Simulation summary

At the r²SCAN level, Rb substituting for Ba (10-fold site) in Ba3AlO5 (I4/mcm) (1 in 24) shows an electronic density of states near the Fermi level (within about 0.4 eV) of 0.851 states/eV per atom.

At the HSE level, the (110) surface of Heusler ZrNi2Ga (Fm-3m) (4.3 Å film) shows a calculated energy gap of 0.00 eV. In experiments on bulk ZrNi2Ga (L2_1 Heusler, Fm-3m), the band gap is 0 eV (a metal, no gap).

At the r2SCAN+rVV10 level, an oxygen-for-fluorine substitution (OF) (site 3 of 3) in Ge2SnF8 (C2/m) (1 in every 24 substituted) shows a substitution energy E_sub of 2.00 eV.

According to HSE, an arsenic-for-selenium substitution (AsSe) (next to 3 Cu and 1 Ge) in orthorhombic Cu2GeSe3 (1 in every 15 substituted) (remark: doubtful: it includes the strain energy of another functional's geometry) has a substitution energy E_sub of 1.33 eV.

At the LDA level, a (10-11) slab of MgPd6Ga8 intermetallic (thickness: approx. 12 Å, indexing: ordered cell) shows an electron work function of 4.59 eV.

At the HISS level, the (001) face of BaPt4In6 intermetallic (I-42m) (t_film = 10.0 Å) shows an electron work function of 4.16 eV.

According to HSE, NbVMo3 intermetallic (C2/c) has an electronic density of states near the Fermi level (within about 0.4 eV) of 0.498 states/eV per atom.

At the r²SCAN level, a cadmium-for-mercury substitution (CdHg) in wurtzite-stannite Ag2HgSnSe4 (1 in every 4 substituted) shows an a-axis lattice constant of 8.455 Å, a b-axis lattice constant of 7.505 Å, a lattice parameter c of 7.097 Å, a mean dopant–neighbour distance over the 4 closest atoms of 2.675 Å and a change in average atomic volume of -0.148 %.